{"formula": "wurtzite AlN", "sg": "P63mc", "case": "Ti on Al's site next to interstitial H, charge -2, spin 1, about Cs symmetry, nucleus: Al with 4 N at 1.82 to 1.91 Å, 3.07 Å from the atom with the most spin, mean of 2 alike", "xc": "DD-PBE0 on HSE06 geometries", "aluminum-27 nuclear quadrupole coupling eQV_zz/h [MHz]": -4.48, "spin density integrated over the atom's Voronoi cell [electrons]": 0.010}